Q: What does RPBE ΔSCF on r2SCAN+rVV10 geometries give for a surface Ir atom (bonded to 9 Ir, and to 2 C of the adsorbate; 0.2 Å above the adsorbate-free surface's top heavy atom; one of 2 alike) beside the adsorbed product of the step RuCp2 → Ru(C5H5)* + C5H5* on pristine Ir(111) (surface concentration Γ = 0.98 nm⁻²) (remark: its lab check passed, but had no case like this; the product may have lower forms)?
A: The Fermi-referenced Ir 4f7/2 XPS binding energy calibrated to a single measured peak is 60.66 eV and the Ir 4f7/2 binding energy shift relative to the substrate peak is -0.15 eV.